Computed values

- (101)-oriented alpha-cristobalite SiO₂ with 4.9 Q3 Si-OH surface sites per nm², band of the torsion of OH bonded to Si (mixed with the bend of OH bonded to Hf; the lower in wavenumber of 2 such; one mode per cell) at the reacting site after the step Hf-O-H* + InMe3 → Hf-O-InMe2* + CH4 (earlier: HfCl4 binds at O-H and loses Cl as HCl, then H2O replaces the grafted group's Cl with OH, releasing HCl (three times)), 1.6 nm² cell: rev-vdW-DF2 (remark: such values missed their lab check in r2SCAN+rVV10; the product may have lower forms) ω_harm 776 cm⁻¹